At the r2SCAN level, La5Al2 (space group Ibam) shows a Vzz at the Al nucleus of 0.38 ×10²¹ V/m², an EFG asymmetry parameter η at the Al site of 0.19, a magnitude of CQ(Al) of 1.35 MHz and a frequency of the uppermost Al NQR line of 0.401 MHz.
At the r²SCAN shifted to the HSE06 gap level, tetragonal PbGaF₅ (space group #87) shows an ordinary index no at 589 nm (E ⊥ c) of 1.66 and a RI at 589 nm (along c) of 1.67.
According to r2SCAN, monoclinic Hf₂Ti₂C₃ (space group #12) has a magnitude of CQ(Ti) of 35.1 MHz and a frequency of the uppermost Ti NQR line of 7.41 MHz.
At the r2SCAN level, α-Mn-type Hf₅Re₂₄ shows a L* (CIELAB colour) of 82, a colour parameter a* of 0.00, a yellowness (b*) of 2 and a C* (CIELAB color) of 2.
According to r²SCAN+rVV10, monoclinic GaZrBr₇ (space group #7) has a band gap pressure coefficient of -113 meV/GPa, a calculated volume deformation potential of the band gap aV of 1.03 eV, a calculated volume deformation potential of the minimum direct band gap of 1.03 eV and a bulk modulus (K) of 9.1 GPa.
According to r2SCAN, tetragonal CoPd₁₂Au₃ (space group #123) has a Co magnetic moment of 2.35 μB.
At the r2SCAN level, monoclinic Bi₆TiV₂O₁₆ (space group #5) shows an electron DOS effective mass of 2.0 m_e, a conduction-band effective DOS at 300 K of 6.9e+19 per cm³, an energy of the next conduction band above the lowest one of 0.44 eV, an effective mass (holes) of 5.2 m_e, a mh* (DOS) of 7.8 m_e and a NV (300 K) of 5.5e+20 per cm³.
According to r2SCAN, SmYO2S (space group P3m1) has a basal-plane hole effective mass of 0.87 m_e and a mh* (∥ c) of 4.9 m_e.
At the r²SCAN+rVV10 level, Co3RhTe8 (space group C2/m) shows a DOS at the Fermi level (SOC included) of 0.46 per eV per atom.
According to r2SCAN, tetragonal Hf₂IrB₂ (space group #127) has a Hf 5d contribution to N(EF) in states per eV per Hf atom of 0.48, an Ir 5d contribution to N(EF) in states per eV per Ir atom of 0.37 and a B 2p contribution to N(EF) in states per eV per B atom of 0.11.
According to r2SCAN, tetragonal Sc₅SiS₄ (space group #87) has a real part of the dielectric constant at a wavelength of 633 nm of 4.3 and an imaginary relative permittivity (2nk) at 633 nm of 5.7.
At the r²SCAN+rVV10 level, monoclinic K₃NaIn₂Br₆ (space group #12) shows a CBM effective mass of 0.59 m_e.